TASK on r2SCAN geometries gives 4H-SiC (P63mc) at a substitutional Pb doping level of 7.6×10²⁰/cm³ (1.56% of Si lattice sites) (periodic neutral impurity centers of 3m symmetry, hexagonal site with a first shell of 4 C, pristine r2SCAN lattice vectors, non-SOC calculation) (remark: not checked against measurements; another form is close in energy, and other methods may prefer it) a free-carrier-to-dopant ratio n_free/N_dop (carriers in host bands) of 0.00.